According to GLLB-SC, ordered Cd₀.₇₅Zn₀.₂₅Se (Cm) (+2% equibiaxial strain in (010), other strain components zero) has a computed smallest direct gap of 1.369 eV.

According to HSE06, Zn3S2Se (Cm) has a computed smallest direct gap of 2.897 eV.

According to GFN1-xTB (tight binding), ordered W₀.₅Mo₀.₅S₁.₅Se₀.₅ (R3m) (+3% equibiaxial strain in (0001), other strain components zero) has a computed smallest direct gap of 0.303 eV.

At the B3LYP level, wurtzite SiGe (P63mc) shows a computed smallest direct gap of 1.680 eV.

At the r²SCAN+D3(BJ) level, CuPt-ordered GaP₀.₅As₀.₅ ((112̄0) plane strained biaxially by +1.5%) shows a computed smallest direct gap of 1.272 eV. As measured, GaP0.5As0.5 (alloy, F-43m) has a smallest direct gap of 2.04 eV (polycrystal, 1e+17 carriers per cm³, 300 K, electroreflectance).

At the HSE06@PBE level, TaAlK₄Cl₁₂ (R3̄m) ((101̄0) plane strained biaxially by +2.4%) shows a computed smallest direct gap of 2.907 eV.

At the rev-vdW-DF2 level, AlB4N3As2 (Cm) (at 1 GPa) shows a computed smallest direct gap of 1.106 eV.

At the HSE03 level, Sr₃NCl₃ (Pm3̄m) shows a computed smallest direct gap of 1.784 eV.

At the GW (G₀W₀@PBE) level, TaLuO₄ (P4̄m2) (remark: doubtful) shows a computed smallest direct gap of 2.499 eV.

At the HSE06@PBE level, Mg5ZnS6 (C2/m) (+1% uniaxial strain along [100]) shows a computed smallest direct gap of 3.170 eV.

According to LDA, ScPS2Te2 (C2) (on the lattice of AlPS2Te2) has a computed smallest direct gap of 0.844 eV.

At the PBE0@PBE level, BaSiO₃ (Amm2) ((001) plane strained biaxially by -2%) shows a computed smallest direct gap of 6.256 eV.

At the r2SCAN level, TaScLa₂O₇ (Cmmm) shows a computed smallest direct gap of 3.208 eV.

According to HSE06@PBE, a 2D sheet of ordered Hf₀.₅Zr₀.₅Se₂ (biaxial strain ε_∥ = +2%) has a computed smallest direct gap of 1.657 eV.

At the r2SCAN level, cubic AlCs₃F₆ (Fm3̄m) shows a computed smallest direct gap of 7.394 eV.

At the HSE06 level, a 2D sheet of Sn₂TiS₃Se₃ (uniaxial ε = -1% along the shortest lattice translation) shows a computed smallest direct gap of 1.292 eV.